First-principles data

1. amorphous InGaZnO4 with a low mass density of 5.53 g cm⁻³, In atom (bonded to 6 O at 2.14 to 2.32 Å), no defects, quench #7: LAK on r2SCAN geometries (remark: such values missed their lab check, which had only other elements; a learned potential made the glass; the sign means little, as η is near 1) indium-115 quadrupolar coupling C_Q 147 MHz
2. P21/c HfO2 with 3.12% of the cations replaced by Sr, charge-balanced by O vacancies at 1.56% site concentration, in-plane cell vectors of the polar phase's (001) plane scaled by +1% biaxial strain, own orientation of lowest energy, one special quasi-random Hf31SrO63 cell: r2SCAN (remark: not checked against measurements) ΔE vs. polar Pca21 film -42.9 meV per formula unit
3. wurtzite-type AlN with scandium substituted on 16.7% of the cation sites, (0001) film, 0% biaxial strain, one Al40Sc8N48 SQS, single-domain: LDA (remark: not checked against measurements) stiffness coefficient C11 346 GPa, stiffness coefficient C12 152 GPa, stiffness coefficient C13 131 GPa, stiffness coefficient C33 269 GPa, stiffness coefficient C44 106 GPa
4. sinoite (disilicon dinitride oxide), Pt interstitial defect (Pt_{i}): HSE06 (remark: a lower state may be missing; spin-orbit coupling matters here, and is left out; less sure for a partly filled d or f shell; a charge may not be stable; the carriers may be the host's own; the host's gap may be too narrow; this method missed its lab check) charge-state transition level (2-/4-) referenced to the VBM 6.48 eV, charge-state transition level (2-/4-) under the CBM 0.11 eV
5. clean Mo(110) surface versus an a-TiO2 surface with 4.1 OH groups per nm², initial uptake of MoO2Cl2 after the inhibitor butylphosphonic acid (100 Pa; a full layer wherever it stays), partial pressure of the precursor: 10 Pa: transition-state theory on rev-vdW-DF2//r2SCAN+rVV10 (no better than guessing on published processes) (remark: this method missed its lab check on sticking probabilities; first steps on ideal surfaces, not a film's selectivity; one patch of a glass that a learned potential made; this approach missed its lab check on selectivity) log10 of the Mo(110)/TiO2 uptake rate ratio at 250 °C -23.2
6. the reaction N2H4* → 2 NH2* on N-terminated ε-TaN(10-11): RPBE//rev-vdW-DF2 (remark: not checked against measurements) reaction energy at infinite separation of the adsorbed species -3.75 eV
7. TiN(111) terminated by a full O overlayer where the next N plane would sit, with one H per three O, reaction O-H* + AlMe3 → O-AlMe2* + CH4 (AlMe3 = trimethylaluminium), 0.93 nm² surface unit cell, gas-phase pressure of 10 Pa: transition-state theory on rev-vdW-DF2//r2SCAN+rVV10 (remark: this method missed its lab check on sticking probabilities) Arrhenius activation energy for reaction from the adsorbed state (250 °C) 0.08 eV, log10(k/s⁻¹) from the adsorbed state at 250 °C 12.2, log10 of the rate constant of the reverse reaction in s⁻¹ at 250 °C 4.9, log10 γ (γ = reaction probability per collision) at 250 °C 0.0
8. Ge(100)-(2×1), with one Cl on each dimer atom, etch step (*Ge)2GeCl2 → the surface without it + GeCl2(g) (GeCl2 leaving; once the site has reacted with 1 Cl2), 1.28 nm² cell: r2SCAN+rVV10 (remark: this method missed its lab check on barriers; a lower path may exist; includes the strain of a crowded layer) energy barrier 0.80 eV, E_TS − E_products(ads) 0.14 eV, overall barrier including desorption (largest rise from any state to a later one) 0.99 eV
9. Cl at the Rh(111)/TaN(0001) coincidence interface with Ta-terminated WC-type TaN, area per solute 1.00 nm², supercell with 16:13 surface cells, rotation angle 13.9°, in-plane strains in TaN of 1.5% and 1.5%: RPBE (remark: the same calculation in r2SCAN missed its lab check; an idealized interface, with no sites tried inside the TaN; the conductor would break within itself first) free-surface minus interface segregation energy per solute atom (Rice-Wang, negative = embrittling), with the solute on the TaN fracture surface -5.71 eV
10. SiCl(ads) on Rh(111), supercell area of 1.01 nm²: r2SCAN+rVV10//rev-vdW-DF2 (remark: the slab's lower magnetic state isn't used) average formation energy per adsorbate at a coverage of 7.9 nm⁻², relative to gas-phase SiH4, HCl and H2 -3.08 eV, average formation energy per adsorbate at a coverage of 8.9 nm⁻², relative to gas-phase SiH4, HCl and H2 -2.92 eV, average formation energy per adsorbate at a coverage of 9.9 nm⁻², relative to gas-phase SiH4, HCl and H2 -2.66 eV
11. RuCl2(CO)/RuAl(100) (Al-terminated): rev-vdW-DF2 (remark: this method missed its lab check) ΔE_f (vs. Ru(s), CH4(g), H2O(g), HCl(g), H2(g)) -1.56 eV
12. polar o-phase of ZrO2 (Pca2₁), stress-free, single domain, axis 1 the long one and 3 along the polarization as counted from fluorite: LDA (remark: not checked against measurements) stiffness coefficient C11 405 GPa, stiffness coefficient C22 394 GPa, stiffness coefficient C33 373 GPa, stiffness coefficient C23 133 GPa, stiffness coefficient C13 129 GPa, stiffness coefficient C12 167 GPa